DFT results

hybrid DFT (HSE06) gives the (11-20) surface of hexagonal Mn2AsSb (space group P-6m2, No. 187) (5.6 Å thick film) a density of states within about 0.2 eV of the Fermi level of 0.259 states/eV per atom, a spin polarisation near the Fermi level of 93.05 % and a largest spin moment on one atom of 4.333 μB.
DFT (PBEsol) predicts that orthorhombic Sc2ZnN (space group Cmcm, No. 63) has a density of states within about 0.2 eV of the Fermi level of 0.470 states/eV per atom, a shear modulus (Hill average) of 66.64 GPa, a Young's modulus (Hill average) of 167.4 GPa, a Poisson's ratio (Hill average) of 0.256, a longitudinal speed of sound in a polycrystal of 6.520 km/s and a transverse speed of sound in a polycrystal of 3.733 km/s.
r2SCAN+D3(BJ) gives monoclinic TiAsS4 (space group P2/m, No. 10) a density of states within about 0.2 eV of the Fermi level of 0.329 states/eV per atom.
DFT (PBEsol) predicts that a thin film exposing the (110) face of CeAl (≈9 Å thick, Ce → Y substitution at the outermost Ce sites) has a density of states within about 0.2 eV of the Fermi level of 2.212 states/eV per atom, a spin polarisation near the Fermi level of 42.11 % and a largest spin moment on one atom of 0.768 μB.